Simulation summary

[rev-vdW-DF2] a-SiO2 (4.1 OH/nm²), band of the torsion of OH bonded to Si (one mode per cell) at the reacting site before the step O-H* + SiMe3(NMe2) → O-SiMe2(NMe2)* + CH4, 1.5 nm² cell (remark: such values missed their lab check in r2SCAN+rVV10; one small patch, and a learned potential made the glass; less sure, as it couples to atoms that were held): harmonic wavenumber = 508 cm-1
[rev-vdW-DF2] bare β-Si3N4(0001), band of the scissor of CH2 bonded to C and N (mixed with the antisymmetric deformation of CH3 bonded to C; the higher in wavenumber of 2 such; one mode per cell) at the reacting site after the step Hf(NEtMe)4 → Hf(NEtMe)3* + NEtMe*, 1.5 nm² cell (remark: such values missed their lab check in r2SCAN+rVV10; the product may have lower forms): harmonic wavenumber = 1437 cm-1
[r2SCAN+rVV10] H-terminated Si(110) (apart from the reaction site), gain peak (mostly the symmetric N-H stretch of NH2 bonded to Si) in the infrared difference spectrum (after less before, reacting groups only, field normal to the surface, 20 cm-1 line width) of the step NH3(g) → NH2* + H* (at two bonded surface atoms (bare Si and bare Si)), 1.3 nm² cell (remark: the product may have lower forms): harmonic wavenumber = 3501 cm-1
[PBEsol at r2SCAN's lattice] zinc-blende SiGe [F-43m], V_Si–B_Si, an ordered alloy, charge -1, Cs symmetry, local vibrational mode: the 2nd highest of 3 (remark: another spin is lower in r2SCAN): harmonic wavenumber (64-site cell, one k-point) = 537 cm-1
[PBEsol] α-Al2O3(0001) (hydroxylated, bridging OH: 15.3 nm⁻²), band of the O-H stretch of OH bonded to two Al (the higher in wavenumber of 2 such; 2 modes per cell) at the reacting site before the step O-H* + HfCl4 → O-HfCl3* + HCl, 1.4 nm² cell (remark: such values missed their lab check in r2SCAN+rVV10): harmonic wavenumber (intensity-weighted mean) = 3757 cm-1
[PBEsol at r2SCAN's lattice] monoclinic HfO2 [P21/c], C on O's site next to interstitial H, charge -1, at a 4-fold site of O, C1 symmetry, local vibrational mode: the highest of 2, mainly a stretch of C-H: harmonic wavenumber = 2795 cm-1
[PBEsol] otherwise H-covered Ge(110), band of the scissor of PH2 bonded to Ge (one mode per cell) at the reacting site after the step PH3(g) → PH2* + H* (at two bonded surface atoms (bare Ge and bare Ge)), 1.4 nm² cell (remark: the product may have lower forms): harmonic wavenumber = 1022 cm-1
[RPBE at r2SCAN's lattice] zinc-blende gallium monophosphide, Zn_Ga–O_P, charge 0, C3v symmetry, local vibrational mode: the 2nd highest of 2, in a phonon gap (remark: its lab check passed, but had no case like this): harmonic wavenumber (64-site cell, one k-point) = 269 cm-1
[PBEsol at r2SCAN's lattice] 4H-carborundum, Mg_Si–Mg_Si, 4H polytype, charge -1, C1 but nearly Cs symmetry, local vibrational mode: the highest of 3, mostly of atoms other than the defect's Mg, in a phonon gap (remark: its lab check passed, but had no case like this; the ground state's spin is unsure): harmonic wavenumber = 671 cm-1
[HSE06] 2H-MoS2 [P63/mmc], interstitial H, 2H polytype, at the measured lattice, charge -1, Cs symmetry, local vibrational mode: the 2nd highest of 3, a bend or wag of H across its bond to S: harmonic wavenumber = 826 cm-1